Calculated properties

Q: What does DFT-r2SCAN give for RhPt (I4$_1$/amd)?
A: The unit-cell parameter a is 3.867 angstrom, the unit-cell parameter c is 7.756 angstrom, the mass density is 17.06 g/cm3, the average nearest-neighbour interatomic distance is 2.735 angstrom and the minimum distance between any two atoms is 2.735 angstrom.

Q: What does MACE-MPA-0 (machine-learned potential) give for ordered Cd$_{0.2}$Zn$_{0.8}$O (I-4) (remark: without LO-TO splitting)?
A: The highest-frequency Γ mode without LO–TO splitting is 481 cm-1.